DFT results

Q: What does HSE06 give for tetragonal La3BiThO4Te (P4mm, #99)?
A: The formation energy is -3.0 eV/atom.

Q: What does r2SCAN give for trigonal Li8Ti3TaN8 (P-3m1, #164)?
A: The formation energy is -1.2 eV/atom.

Task: estimate the r2SCAN result for tetragonal Sr2LaMgIr (P4/mmm, #123).
Answer: formation energy -0.3 eV/atom

Task: estimate the r2SCAN result for rhombohedral MgTi3Ta2Mo2C8 (R-3m, #166).
Answer: formation energy -0.6 eV/atom